isolated neutral Y–Rh diatomic system, lowest electronic state found, head-on collision, by centre-of-mass energy
functional: scalar-relativistic LDA
remark: not checked against measurements
distance of closest approach at 1000 eV: 0.669 angstrom
distance of closest approach at 3000 eV: 0.4744 angstrom

isolated neutral Ga–Ta diatomic system, lowest electronic state found, head-on collision, by centre-of-mass energy
functional: scalar-relativistic Hartree-Fock
remark: not checked against measurements; lacks spin-orbit coupling, which matters here
distance of closest approach at 1 eV: 2.095 angstrom
distance of closest approach at 3 eV: 1.943 angstrom
distance of closest approach at 10 eV: 1.693 angstrom
distance of closest approach at 30 eV: 1.413 angstrom
distance of closest approach at 100 eV: 1.122 angstrom